{"compound": "Zn4Se2TeS", "space_group": "Amm2", "method": "PBEsol", "total-energy difference E − E(ordered I-42m) [meV per atom]": 22.13}
{"compound": "CdIn2Se4", "space_group": "Aem2", "method": "MACE-MPA-0 (machine-learned potential)", "total-energy difference E − E(ordered I-42m) [meV per atom]": 7.670}